{"formula": "LaNi", "sg": "Cmcm", "case": "-1% biaxial strain in the (001) plane", "xc": "PBEsol", "calculated VBM–CBM gap [eV]": 0.0, "lab value": "unstrained LaNi (Cmcm): band gap 0 eV (a metal, no gap)"}
{"formula": "InGaAl2O6", "sg": "Cm", "xc": "WC", "calculated min. direct gap [eV]": 2.320}